DFT results

Q: What does transition-state theory on rev-vdW-DF2//r2SCAN+rVV10 give for the reaction [C4H10Si]H* + MoCl5 → [C4H10Si]MoCl4* + HCl at a full inhibitor layer of butylsilane (bound by SiH3(nBu) → SiC4H11* + ½ H2; 5.6 per nm²), less one molecule per cell, on clean TiN(100) surface (1.78 nm² cell, gas at 10 Pa) (remark: not checked against measurements; a lower path may exist; from a constrained structure, not a true saddle; other bonds change too; the adsorbed precursor is ionized, so this holds only at about one per cell; the true top may be higher; with estimated vibrations)?
A: The k_B T² d ln k/dT for the reaction from the adsorbed state at 400 °C is 3.04 eV and the common logarithm of the forward reaction rate coefficient (per second, from the adsorbed state) at 400 °C is -12.0.

Task: estimate the transition-state theory on optB88-vdW//r2SCAN+rVV10 result for the reaction Ru(PhEt)(Et-chd) → Ru(Et-chd)* + PhEt* (Ru(PhEt)(Et-chd) = (1-ethyl-1,4-cyclohexadiene)(ethylbenzene)ruthenium) at a full inhibitor layer of acetylacetone (enol) (bound by Hacac → C5H7O2* + ½ H2; 2.7 per nm²), less one molecule per cell, on bare (111) face of copper (1.48 nm² cell, gas at 10 Pa) (remark: not checked against measurements; a by-product's leaving isn't counted; from a constrained structure, not a true saddle; the inhibitors move aside, over an unknown barrier; the product can fall back, so it assumes a further step that takes 1 s; with estimated vibrations).
Answer: log10 of the net turnover frequency in s⁻¹ at 150 °C, neglecting competing reactions 0.7, log10 of the net turnover frequency in s⁻¹ at 250 °C, neglecting competing reactions -1.5 and log10 of the net turnover frequency in s⁻¹ at 350 °C, neglecting competing reactions -3.2